Q: What does DFT-r2SCAN give for the 24 In atoms in amorphous-phase InGaZnO4 (non-defective cell, melt-quench realization 1) (remark: not checked against measurements; a learned potential made the glass)?
A: The mean initial-state ΔEB(In 1s) for the 16 sites with In–O coordination number 5 (zero at the mean of all In sites) is 0.01 eV and the mean initial-state ΔEB(In 1s) for the 8 sites with In–O coordination number 6 (zero at the mean of all In sites) is -0.01 eV.